Simulation summary

With r2SCAN on HSE06 geometries, we obtain for Hf on In's site next to a vacancy of Zn in InGaZnO4 [P2/m] (Ga and Zn ordered in rows, charge 0, spin 1/2, on the In site with 6 O at a mean 2.19 Å, about C1 symmetry) (remark: this charge is never the stable one) a spin population summed over all Ga atoms of -0.02 electrons, a spin population summed over all Hf atoms of 0.00 electrons, a spin population summed over all In atoms of 0.00 electrons, a spin population summed over all O atoms of 1.00 electrons and a spin population summed over all Zn atoms of 0.02 electrons.